Calculated properties

## ordered Zr₀.₂₅Ti₀.₇₅O₂ (C222, orthorhombic), uniaxial strain ε = +1% along [010]
rev-vdW-DF2 results
calculated smallest direct gap: 2.232 eV